Computed values

According to PBEsol, MnRuZn₄ (No. 123) has a lowest zone-centre optic mode frequency (negative when imaginary) of 94.04 1/cm.